First-principles data

hexagonal zirconium nickel antimonide Zr6NiSb2 (space group P-62m, No. 189); DFT (PBE); E_form -0.59 eV per atom